Simulation summary

| Compound | Space group | System | Functional | Remark | Result | experimental value |
|---|---|---|---|---|---|---|
| copper pyrovanadate | Fdd2 | (0 1 0) slab, 10.2 Å film | HISS | not the ground state | electron affinity 5.0 eV | - |
| Hg2ZnSTe2 | I-4m2 | (100) surface, 6.5 Å film | HSEsol | - | calculated smallest direct gap 1.401 eV | - |
| Ga₄In₃Sb₇ | P1 | neutral In vacancy defect (site 2 of 3), 28-atom cell, from the pure elements | PBEsol | - | formation energy 1.9 eV | - |
| CoAuO₂ | R3̄m | (112̄0) slab, 12.9 Å film | PET-OMat-S (machine-learned potential) | - | surface energy 1.0 J/m² | - |
| GaMg₂Y₃ | C2/m | - | PBEsol | - | bulk modulus 52 GPa | - |
| Sn₃Mg₆Ba₂ | P6̄2m | (101̄0) slab, 15.1 Å film | r²SCAN | - | mean distance to the nearest neighbour 3.028 Å; distance between the film's outermost nuclei 13.25 Å; shortest distance between two atoms 2.839 Å | - |
| Sc12ZrAl3 | P4/mmm | neutral Al interstitial, 32-atom cell, from the pure elements | PBEsol | - | formation energy 1.8 eV | - |
| AgTbTe₂ | P4̄2₁m | (0 0 1) slab, 9.4 Å film | PBEsol | not the ground state | mean distance to the nearest neighbour 2.894 Å; distance between the film's outermost nuclei 7.577 Å; shortest distance between two atoms 2.869 Å | - |
| PdMnO₄ | - | F replacing O (next to 2 Mn and 1 Pd) in a sheet, 1 in 24 | r²SCAN | not the ground state | electron affinity 6.5 eV | - |
| famatinite Cu₃SbS₄ | I4̄2m | Ni replacing Cu (site 1 of 2), 1 in 12 | r²SCAN | - | density of states within about 0.4 eV of the Fermi level 0.340 states/eV per atom | - |
| NiLaO₆I | P312 | (112̄0) slab, 7.8 Å film | PBEsol | - | calculated band gap 0.3 eV | - |
| stannite Cu2ZnGeSe4 | I-42m | - | HSE06 | doubtful | calculated widest gap near the Fermi level 0.847 eV | Cu2ZnGeSe4 (tetragonal): band gap 1.63 eV |
| InAgSeTe | R3m | (112̄0) slab, 4.4 Å film | HSE06 | - | calculated smallest direct gap 2.555 eV | - |
| CoNiSi | Pnma | - | PBEsol | - | density of states within about 0.4 eV of the Fermi level 0.788 states/eV per atom; shear modulus (Hill average) 93.81 GPa; Young's modulus (Hill average) 248.6 GPa; Poisson's ratio (Hill average) 0.325; longitudinal speed of sound in a polycrystal 6.844 km/s; transverse speed of sound in a polycrystal 3.485 km/s | - |
| Cu₇Ag₂ | P3̄1m | - | PBEsol | - | density of states within about 0.2 eV of the Fermi level 0.283 states/eV per atom; shear modulus (Hill average) 48.14 GPa; Young's modulus (Hill average) 130.7 GPa; elastic constant C11 229.0 GPa; elastic constant C12 124.5 GPa; elastic constant C13 102.9 GPa | - |
| Rh₇Ta | Fm3̄m | neutral Ta on the Rh site (next to 12 Rh), 32-atom cell | r²SCAN | - | density of states within about 0.4 eV of the Fermi level 0.974 states/eV per atom | - |
| Ti2GaN | P63/mmc | Pb substituting for Ti, 25% Pb | HSE06 | - | density of states within about 0.4 eV of the Fermi level 0.363 states/eV per atom | - |
| Ge2SnF8 | C2/m | - | B3PW91 | - | calculated widest gap near the Fermi level 4.995 eV; calculated gap between filled and empty levels 4.995 eV | - |
| MnIr8 | I4/mmm | neutral Ir vacancy (next to 11 Ir and 1 Mn), 27-atom cell, Mn-rich | PBEsol | doubtful | formation energy 2.5 eV | - |
| AuScBaS₃ | P2₁/m | neutral Au vacancy defect, 48-atom cell, from the pure elements | PET-OMAD-S (machine-learned potential) | - | formation energy -0.3 eV | - |
| potassium metathioborate | R3̄c | (101̄1) slab, 10.7 Å film | r²SCAN | - | electron affinity 2.5 eV | - |
| NiMnCaP₂ | I4̄m2 | - | PBEsol | - | density of states within about 0.4 eV of the Fermi level 0.648 states/eV per atom | - |
| potassium hexafluoronickelate(IV) | Fm3̄m | - | LDA | - | volume 13 Å³ per atom | - |
| Mg2SiO4 | Cmc21 | H substituting for O (site 1 of 4), 1 in 24 | LDA | - | net spin moment of the cell 1 μB; largest spin moment on one atom 0.213 μB | - |
| PbGeSi₂C₂Sn₂ | C2 | - | PBEsol | doubtful: it relaxed to a cell whose proportions differ from the given one's by over 8% | volume 19 Å³ per atom | - |
| Ti8C3N2 | C2/m | neutral C-on-N antisite, 26-atom cell | r2SCAN+rVV10 | - | density of states within about 0.4 eV of the Fermi level 0.448 states/eV per atom | - |
| Ba7Sr4Ca | P-3m1 | (10-10) surface, 17.5 Å film | r²SCAN | - | surface energy 0.4 J/m² | - |
| NbTaN | Cm | - | MACE-MPA-0 (machine-learned potential) | - | volume 14 Å³ per atom | - |
| Cs₃Cl₂Br | P3̄m1 | (112̄0) slab, 12.4 Å film | SCAN | - | calculated smallest direct gap 4.501 eV | - |
| Ta3TiC4 | I4/mmm | - | PBEsol | - | density of states within about 0.2 eV of the Fermi level 0.308 states/eV per atom | - |
| CdMgCa₄P₂As₂ | Cm | - | r²SCAN | - | bulk modulus 51 GPa | - |
| Sc₄As₃Se | Cmmm | neutral Se vacancy defect, 32-atom cell | HSE12 | - | density of states within about 0.4 eV of the Fermi level 0.225 states/eV per atom | - |